Calculated properties

r²SCAN+rVV10 gives anti-CdCl2-type Y2C an Y root mean square displacement (1D RMSD) at 0 K of 0.038 Å and a C root mean square displacement (1D RMSD) at 0 K of 0.062 Å.
r²SCAN+rVV10 predicts that the strontium bismuth selenide Sr2Bi2Se5 [P-3m1] has a Sr root mean square displacement (1D RMSD) at 0 K of 0.043 Å, a Bi root mean square displacement (1D RMSD) at 0 K of 0.038 Å and a Se root mean square displacement (1D RMSD) at 0 K of 0.045 Å.
r2SCAN meta-GGA predicts that L12 ScPt3 [Pm-3m] has a Sc root mean square displacement (1D RMSD) at 0 K of 0.042 Å and a Pt root mean square displacement (1D RMSD) at 0 K of 0.028 Å.
r2SCAN meta-GGA predicts that CuGa5Se8 [P-42m] has a Cu root mean square displacement (1D RMSD) at 0 K of 0.054 Å, a Ga root mean square displacement (1D RMSD) at 0 K of 0.044 Å and a Se root mean square displacement (1D RMSD) at 0 K of 0.043 Å.